Crystal, Space group, Case, Method, Atomic volume [Å3/atom]
orthorhombic Mg2Be2STe3, "Pmm2, orthorhombic", -, PET-MAD-S 1.6 (machine-learned potential), 25.2
rhombohedral HgNa2Rb2As2, "R-3m, rhombohedral", -, PBEsol+SOC, 34.8
rhombohedral Bi4SeTe5, "R-3m, rhombohedral", -, GFN1-xTB (tight binding), 29.4
orthorhombic AlInB2Sb4, "Pmm2, orthorhombic", -, PET-OMat-S (machine-learned potential), 25.3
Sn3Se4Te2, P-3m1, -1.6% uniaxial strain along [11-20], rVV10, 28.7
monoclinic SnGe, "Cm, monoclinic", -, HSE06, 28.9
orthorhombic AuF2, "Cmce, orthorhombic", +2% [001] uniaxial strain, r2SCAN+D3(BJ), 15.2
rhombohedral Al4InP2Sb3, "R3m, rhombohedral", -, PET-OMat-S (machine-learned potential), 27.3